Calculated properties

- tetragonal silver mercury tin selenide (Ag2HgSnSe4) (I-42m): BEEF-vdW ΔHf -0.2 eV atom⁻¹